Simulation summary

1. K + Nb system (two neutral atoms in free space), lowest electronic state found, head-on collision, by centre-of-mass energy: scalar-relativistic ωB97M-V (remark: not checked against measurements) minimum approach distance at an energy of 1 eV 2.193 Å, minimum approach distance at an energy of 3 eV 1.931 Å, minimum approach distance at an energy of 10 eV 1.643 Å, minimum approach distance at an energy of 30 eV 1.368 Å, minimum approach distance at an energy of 100 eV 1.062 Å, minimum approach distance at an energy of 300 eV 0.812 Å
2. purple gold (AuAl2), (001) top surface, current in that plane and perpendicular to [110], single crystal with fully diffuse surfaces: r2SCAN + a Boltzmann size-effect model (remark: not checked against measurements; its bulk resistivity comes from a calculation that missed its lab check) thin-film resistivity at 295 K and 5 nm thickness 15.1 μΩ-cm, thin-film resistivity at 295 K and 10 nm thickness 11.1 μΩ-cm, thin-film resistivity at 295 K and 20 nm thickness 8.63 μΩ-cm
3. atomic F adsorbed on bare amorphous InGaZnO4, coverage 0.86 per nm²: r2SCAN+rVV10 (remark: not checked against measurements; one small patch, and a learned potential made the glass) adsorption energy, negative when adsorption is favourable -2.83 eV, adsorption energy per half F2 molecule consumed, free F2 as reference -1.96 eV
4. beta-Si3N4 [P63/m], P on Si's site next to interstitial H, net spin 1 μB at charge -1 and 0 μB at charge -2: HISS (remark: it has rearranged away from the named sites; one charge is never the lowest (negative U)) total mass-weighted distortion ΔQ (-1/-2) 2.11 amu^½ Å, maximum ionic displacement between the -1 and -2 charge states 0.25 Å
5. gas-phase dissociation InMe(OiPr)⁻ → InMe⁻ + OiPr: ωB97M-V//ωB97X-D3(BJ) (remark: not checked against measurements) 0 K dissociation energy 3.57 eV
6. (010) facet of MnP-type NiSi after random addition of 0.25 ML of native atoms at crystal lattice positions, mean of 2 samples, 114 Å² surface cell: r2SCAN (remark: not checked against measurements) fraction of reflected electrons with conserved in-plane wavevector 0.39, fraction of electron reflection that is interband 0.63
7. AsF⁻ formation by electron attachment to gas-phase AsFCl with loss of a neutral chlorine atom: CCSD(T)//ωB97X-D3(BJ) (remark: not checked against measurements) 0 K thermochemical threshold energy 2.23 eV
8. CH2NH* → CH2* + NH* on the Mo/N-terminated β-Mo2N(001) surface: r2SCAN+rVV10//rev-vdW-DF2 (remark: not checked against measurements) surface reaction energy ΔE, each adsorbate in its own cell -0.25 eV
9. amorphous In-Zn mixed oxide with a molar In-to-Zn ratio of 5:1, O atom (bonded to 4 In and 1 Zn at 2.12 to 2.41 Å), defect-free, quenched sample 1: LAK on r2SCAN geometries (remark: such values missed their lab check; a learned potential made the glass; the sign means little, as η is near 1) nuclear quadrupole coupling constant C_Q of ¹⁷O -1.20 MHz
10. bixbyite indium oxide [Ia-3, cubic], silicon–fluorine complex (Si_In–F_O), charge +2, on the In site with 6 O at 2.13 to 2.23 Å, atom: O with 1 Si at 1.69 Å and 2 In at 2.32 to 2.49 Å, 1.7 Å from the defect: PBEsol ΔSCF on r2SCAN geometries (remark: such values missed their lab check) ΔBE(O 1s) vs. defect-free bulk 1.13 eV
11. amorphous WO3 with 4.1 × 10¹⁴ OH/cm² (model of W native oxide), reaction O-H* + Hf(MeCp)2Me(OMe) → O-Hf(MeCp)2Me* + MeOH (Hf(MeCp)2Me(OMe) = methoxo(methyl)bis(methylcyclopentadienyl)hafnium), 1.46 nm² cell, gas at 10 Pa: transition-state theory on optB88-vdW//r2SCAN+rVV10 (remark: r2SCAN+rVV10 missed its lab check on sticking probabilities; an upper limit; no saddle was found; one patch of a glass that a learned potential made) log10 of the reactive sticking coefficient at 250 °C 0.0
12. SiMe2(NMe2)2 adsorbed on bare θ-TaN(0001), ending in Ta, coverage 1.12 per nm², intact: vdW-DF2 (remark: the surface is metastable, as it has a lower form; at best metastable, as a reacted form is lower in r2SCAN+rVV10) shortest bond from adsorbate N to surface Ta 2.67 Å
13. anatase cell of 16 TiO2 units in which tantalum replaces 1 of the titanium atoms and nitrogen replaces 1 of the oxygen atoms, lowest arrangement found, stress-free, space group Pm, the ideal anatase cell's axes a ≤ b, single domain at 0 K and fixed strain: LDA (remark: the same calculation in r2SCAN+rVV10 missed its lab check) average static dielectric constant 44.7, static relative permittivity along the a axis 51.2, b-axis static dielectric constant 55.9, static dielectric tensor component εcc 26.9
14. bare Co(0001) surface, Cl atom (bonded to Si, and to Co of the surface) of intact adsorbed SiMe3Cl, coverage 1.19 per nm²: r2SCAN ΔSCF on r2SCAN+rVV10 geometries (remark: not checked against measurements; at best metastable, as a reacted form is lower) core-level Cl 2p3/2 binding-energy shift (relative to Cl bonded to Si in gaseous SiMe3Cl, after adding the adsorbate-free surface's work function) -0.69 eV, initial-state part of the Cl 2p3/2 shift (relative to Cl bonded to Si in gaseous SiMe3Cl, after adding the adsorbate-free surface's work function) 1.75 eV, final-state (screening) part of the Cl 2p3/2 shift (relative to Cl bonded to Si in gaseous SiMe3Cl, after adding the adsorbate-free surface's work function) -2.44 eV
15. Ti 4-atom cluster on α-cristobalite SiO2(101) with 4.9 F per square nanometre, unreacted with the surface: HSE06+D3(BJ)//r2SCAN+rVV10 (remark: the same calculation in r2SCAN+rVV10 missed its lab check; may include a change of the surface itself; rests on an intact structure that is metastable against reacting with the surface; its magnetic state differs between methods; the flat form isn't level) energy of the heaped or upright form less the flat-lying form 0.36 eV
16. rhombohedral alumina (Al2O3) [R-3c, rhombohedral], corundum-type structure, in tension along [10-1-1], other stresses relaxed: r2SCAN lateral strain ε_lat parallel to [-12-10] at 11.2% axial extension -3.2 %, lateral strain ε_lat parallel to [-12-10] at 12.5% axial extension -3.6 %
17. O vacancy with added H near the amorphous SiO2/amorphous InGaZnO4 interface, 0.3 Å into the amorphous SiO2 from interface 1: r2SCAN (remark: one site in one model; the passivant doesn't stay bonded at the defect; its depth differs with its charge; this method missed its lab check) O-H bond length, charge state +3 0.984 Å, harmonic O-H stretch wavenumber, charge state +3 3373 cm⁻¹, anharmonic O-H stretch wavenumber, charge state +3 3100 cm⁻¹, harmonic O–deuterium stretch wavenumber, q = +3 2456 cm⁻¹, anharmonic O-D LVM wavenumber, q = +3 2312 cm⁻¹
18. the reaction Ru(C2H5)(Cp)* → Ru(Cp)* + C2H5* on Ru(10-11): RPBE//rev-vdW-DF2 (remark: the barrier may be far too high, as the path may not begin at the reactant's lowest pose) forward barrier Ea,fwd, referenced to the adsorbed reactant 0.34 eV
19. the reaction SiClN(CH3)2* → N(CH3)2* + SiCl* on Ru/Si-terminated CsCl-type RuSi(110): rev-vdW-DF2 N-Si bond length in the transition state (breaking bond) 3.16 Å, imaginary frequency of the transition state (magnitude, rigid slab) 45 cm⁻¹, net Bader charge of the adsorbate at the transition state -0.29 e, ZPE(TS) − ZPE(reactant state) -0.05 eV
20. wurtzite-structure AlN containing 12.5 at.% zinc and 12.5 at.% titanium relative to total cations, stress-free, one quasi-random Al36Zn6Ti6N48 cell: r2SCAN √(C33^D/ρ) 9.43 km s⁻¹
21. V_O defect in amorphous Ga-Zn oxide, Ga/Zn = 2/1, Fermi level at the conduction band minimum, against ½O2: HSE06 (relaxed in HSE06) (remark: a learned potential made the glass; not checked against measurements) sample-to-sample standard deviation of the lowest-energy-site formation energy, charge state +2 0.30 eV, sample-to-sample standard deviation of the lowest-energy-site formation energy, charge state 0 0.16 eV
22. aqueous cleavage of the Si-N bond of Si(SiH3)(NH2)2-NHSiH3 (a cluster model of silicon-rich nitride) by acid hydrolysis with H3O⁺, 3 further explicit waters, etchant at 1 mol/L, associative path: ωB97M-V/SMD//B3LYP-D4 (remark: this method missed its lab check; probably overstates the barrier, as another protonated group would leave first; ωB97M-V's Si-N barriers are far below those from measured etch rates) gas-phase electronic term ΔE‡_gas of the Gibbs energy of activation at 25 °C 59.1 kJ/mol, continuum solvation contribution to ΔG‡ at 25 °C 9.7 kJ/mol, ΔZPE‡ at 25 °C -9.7 kJ/mol, thermal contribution to the activation enthalpy (excluding zero-point energy) at 25 °C -5.6 kJ/mol, ΔG‡ − ΔH‡ at 25 °C (entropic term, −TΔS‡) 12.2 kJ/mol
23. gas-phase reaction Zr(OMe)3(OtBu) → Zr(OMe)3 + OtBu: r2SCAN-D4//PBE0-D3(BJ) (remark: not checked against measurements) enthalpy of bond dissociation at 298 K 454.7 kJ/mol
24. gas-phase dissociative ionization e⁻ + RuMeCl → RuMe + Cl⁺ + 2 e⁻: CCSD(T)//ωB97X-D3(BJ) (remark: not checked against measurements; a ground state's spin is unsure) 0 K thermochemical threshold energy 16.65 eV
25. dissociative electron capture by gaseous CH2ClCH2Cl to give CH2ClCHCl + H⁻, parent molecule: 1,2-dichloroethane: r2SCAN-D4//ωB97X-D3(BJ) (remark: not checked against measurements) 0 K thermochemical threshold energy 3.18 eV
26. (001)-oriented monoclinic HfO2 on amorphous SiO2, Hf atom (bonded to 6 O at 2.00 to 2.18 Å; 2.5 Å from the defect's centre; 1.6 Å into the monoclinic HfO2 from the interface) at an O vacancy (charge 0; 0.2 Å into the monoclinic HfO2 from the interface) in a stack: HSE06 ΔSCF (remark: atoms' shifts narrowly missed their lab check; one small model of the interface; the frozen core made Hf's shifts 21% too large in test molecules) Hf 4f BE shift vs. the same atom without the defect -0.35 eV
27. amorphous Ga-Zn oxide (Ga:Zn = 5:1), O atom (neighbours Ga at 1.84 Å (which has 3 O), Ga at 1.87 Å (4 O), Zn at 2.20 Å (5 O), Zn at 2.23 Å (5 O); 2.95 Å from the defect) at an O vacancy (charge +1; the missing O was bonded to 3 Ga; nearest metals Ga at 1.7 Å, Ga at 1.9 Å, Ga at 2.1 Å, Ga at 2.8 Å and Zn at 3.1 Å): r2SCAN (remark: a learned potential made the glass; this form is never the stable one in HSE06) Ns↑ − Ns↓ in the atom's PAW sphere 0.004 electrons, atomic p spin population (PAW sphere) 0.056 electrons
28. zinc blende AlN with Zn on 6.25% of the cation sites and Mo on 2.08% of the cation sites, stress-free, one quasi-random Al44Zn3MoN48 cell: r2SCAN (remark: not checked against measurements) unit-cell edge length a 4.392 Å
29. the gas-phase reaction Al(EtCp)Cl2 → Al(CH3)Cl2 + cyclo[C(CH2)CHCHCHCH]: rev-vdW-DF2//PBE0-D3(BJ) (remark: not checked against measurements) molar enthalpy of reaction at 298 K 137.1 kJ/mol
30. gas-phase reaction [ZnMe2]2 → 2 ZnMe2: PBE0-D3(BJ) (remark: not checked against measurements; the dimer is a loose pair) dissociation enthalpy at 298 K 9.6 kJ/mol, entropy of reaction at 298 K and 1 bar 118 J/(mol K)
31. orthorhombic titanium disilicide (TiSi2) [Cmcm, orthorhombic], H bound to the Si vacancy, the lowest of the inequivalent Si sites: r2SCAN+rVV10 on rescaled r2SCAN geometries (remark: not checked against measurements) common logarithm of the vacancy content per matrix atom that puts half of the H in H–vacancy complexes at 100 °C -15.3, common logarithm of the vacancy content per matrix atom that puts half of the H in H–vacancy complexes at 400 °C -8.7, common logarithm of the vacancy content per matrix atom that puts half of the H in H–vacancy complexes at 800 °C -5.6
32. o-hafnium oxide [Pca21, orthorhombic], interstitial oxygen (O_i), charge +1, spin 1/2, about C1 symmetry, nucleus: O with 1 O at 1.32 Å and 2 Hf at 2.14 to 2.19 Å, part of the defect and with the most spin: PBEsol on HSE06 geometries (remark: this charge is never the stable one; the electron may be partly the host's own) ¹⁷O hyperfine coupling (Axx + Ayy + Azz)/3 -18.5 MHz, anisotropic part b of the ¹⁷O hyperfine interaction (A∥ = a_iso + 2b) -69.9 MHz, net spin within the atom's Voronoi cell 0.394 electrons